First-principles data

Formula  Symmetry  Method  Remark  Result
Mg2NiF6  P42/mnm  r²SCAN+U  -  calculated smallest direct band-gap energy Eg,dir 5.53 eV
Hf2ZnAl3 intermetallic  R-3m, No. 166  r2SCAN meta-GGA  -  real part of the dielectric function at 633 nm 10; Im(ε) at 633 nm 28
CaZnMn3Si5O15  P-1, No. 2  r²SCAN+U  -  2p orbital population per O atom (occupied states) 5.2; barycentre of the filled part of the O 2p band referenced to the valence band edge Ev -4.19 eV
SrSbS2F  P4/nmm, No. 129  HSE06 hybrid DFT  -  calculated Eg 0.47 eV
Sc6MgAl3  P21/m  r2SCAN meta-GGA  -  cell volume per atom 21.1 Å3/atom
LaScAu2Ga2 intermetallic  P-3m1, No. 164  r2SCAN meta-GGA  -  worst-axis resistivity scaling figure of merit ρ0 × λ 24.7 ×10⁻¹⁶ Ω m²
CdCo2F6 (cadmium cobalt fluoride)  P-31m, No. 162  HSE06 hybrid DFT  -  magnitude of the largest Co magnetic moment within atomic spheres 2.66 μB
BaPb2Cl6 (barium lead chloride)  P-31m, No. 162  r²SCAN+rVV10  -  average Bader volume of Ba 28.4 Å3; average Bader volume of Pb 24.1 Å3; average Bader volume of Cl 36.9 Å3
Li3BiO3 (lithium bismuth oxide)  P-1, No. 2  r2SCAN meta-GGA  -  hole eff. mass (13° from ab-plane normal) 1.6 m_e; hole mass 18° off [110] 8.9 m_e; hole mass 21° off [1−10] 14 m_e
NbMnAl2 intermetallic  P4/mmm, No. 123  r2SCAN meta-GGA  -  site-projected magnetic moment of Nb 0.06 μB; site-projected magnetic moment of Mn 3.17 μB; site-projected magnetic moment of Al -0.07 μB
SrPdInGa intermetallic  R3m, No. 160  r2SCAN meta-GGA  -  cell volume per atom 24.9 Å3/atom
K2Ni(CO3)2  R-3m  r²SCAN+U  -  energy above the ground-state hull 24 meV atom⁻¹; density 3.27 g/cm³
Cu2TaF8 (copper tantalum fluoride)  P-3m1, No. 164  r²SCAN+U  -  site-projected magnetic moment of Cu 0.41 μB
ScZrNi2Al4 intermetallic  Amm2, No. 38  r2SCAN meta-GGA  -  ħω_p 3.27 eV; rms Fermi velocity ⟨v_F²⟩^(1/2) 5.02 ×10⁵ m/s; ρ0λ product 25.4 ×10⁻¹⁶ Ω m²; min. plasma freq. 1.59 eV; max. plasma freq. 3.88 eV; ρλ product along the best axis 17.9 ×10⁻¹⁶ Ω m²
ZrP2S6  P42/m  r2SCAN meta-GGA  -  cell volume per atom 24.5 Å3/atom
Cu4Te5Se  Pmmn, No. 59  r2SCAN meta-GGA  -  electronic DOS at the Fermi energy 0.58 per eV per atom
Ba2Pd4Sn3  Cmce  r2SCAN meta-GGA  -  ħω_p (intraband, unscreened) 3.13 eV; unscreened plasma energy (minimum over polarisation directions) 2.69 eV; energy of the lowest-lying plasmon 12.06 eV; LSPR quality factor −ε′/ε″ (λ = 633 nm) 0.37; opaque-surface solar absorptance α_sol 42 %; T_vis of a 10 nm film 41 %
NdTbH2I4  P-6m2, No. 187  HSE06 hybrid DFT  4f levels left out  calculated smallest direct band-gap energy Eg,dir 3.80 eV; calculated band gap in the presence of spin-orbit coupling 3.41 eV; calculated minimum direct band gap with spin-orbit coupling 3.68 eV
Ca2ZrS4  Pbam  r2SCAN meta-GGA  -  average QTAIM charge of Ca 1.53 e; average QTAIM charge of Zr 2.25 e; average QTAIM charge of S -1.33 e
Li5ScCl8 (lithium scandium chloride)  Cmmm, No. 65  r2SCAN meta-GGA  -  cell volume per atom 19.7 Å3/atom
Mg4IrZn2 intermetallic  R-3m, No. 166  r2SCAN meta-GGA  -  cell volume per atom 17.8 Å3/atom
RhCu6  R-3m  r2SCAN meta-GGA  -  L* (CIELAB colour) 85; a* (CIELAB colour) 0.00; color parameter b* 4; C*ab 4
Pb3(SeO3)2Cl2  C2/c, No. 15  r2SCAN meta-GGA  -  calculated Eg 3.47 eV
PdCu3  I4/mmm  r2SCAN meta-GGA  -  average Bader volume of Pd 15.6 Å3; average Bader volume of Cu 11.3 Å3
Y2MnRu2  Immm  r2SCAN meta-GGA  -  magnetic moment 0.00 Bohr magnetons per atom
NbVMo2 intermetallic  Fm-3m, No. 225  r2SCAN meta-GGA  -  spectral reflectance R(λ) at 450 nm 59 %; spectral reflectance R(λ) at 550 nm 61 %; spectral reflectance R(λ) at 633 nm 59 %; spectral reflectance R(λ) at 650 nm 59 %
RbNiNp2S4 (rubidium nickel neptunium sulfide)  Cmcm, No. 63  r2SCAN meta-GGA  -  density of states at the Fermi level with spin-orbit coupling 0.40 per eV per atom
MgCo2Ga intermetallic  P4/mmm, No. 123  r2SCAN meta-GGA  -  ε″ (interband, 3 eV) 11; ε″ (interband, 5 eV) 9.7
SrMgTe2 (strontium magnesium telluride)  Pnma, No. 62  r²SCAN+rVV10  -  shortest Mg–Te bond length 2.73 Å; shortest Sr–Te bond length 3.17 Å
BaYCo4O7  Cmc21  HSE06 hybrid DFT  -  calculated Eg 2.17 eV
Gd2Ta2O7Cl2  C2/m, No. 12  r²SCAN shifted to the HSE06 gap  -  n(0) 2.09; high-frequency relative permittivity 4.36; optical constant n at 589 nm 2.13; birefringence Δn at long wavelengths 0.028; birefringence at 589 nm 0.035; Abbe number (νd) 35
SnBi2As3 (tin bismuth arsenide)  I4/mmm, No. 139  r²SCAN+rVV10  -  ΔHf -0.01 eV/atom